Computed values

crystal & symmetry & system & method & result \\
\hline
Ti$_{2}$N & P4$_{2}$/mnm, #136 & vacancy-mediated Cr diffusion, replacing titanium, with a titanium-site vacancy as its partner & PBEsol on r2SCAN geometries & magnetic moment of Cr (in the lowest state) 0 μB \\
Mo$_{2}$C & Pbcn, #60 & vacancy-mediated Cr diffusion, substituting for Mo, with an Mo vacancy partner, cell setting a < c < b & RPBE on r2SCAN geometries & magnetic moment of Cr (at the transition state) 1.48 μB \\
Ni$_{2}$Si & Pnma, #62 & Cr substitutional on Ni ($\mathrm{Cr_{Ni}}$), most favorable crystallographically distinct site & optB86b-vdW on r2SCAN geometries & magnetic moment of Cr 1.94 μB \\
Ti$_{2}$AlN & P6$_{3}$/mmc, #194 & $\mathrm{Cr_{i}}$ diffusion & optB86b-vdW on r2SCAN geometries & magnetic moment of Cr (at the transition state) 2.15 μB \\